First-principles data

When EtCOOH adsorbed on bare Ru(0001) (coverage 0.99 per nm², intact) is calculated with vdW-DF2, the shortest adsorbate–surface O–Ru distance is 2.25 Å.